At the DFT-LDA level, ZnSiN2 (zinc silicon nitride) in P3m1, #156 shows a volume per atom of 10.2 Å³ per atom. At the GFN1-xTB (tight binding) level, SnGeSi4 in C2221 shows a volume per atom of 23.7 Å³ per atom.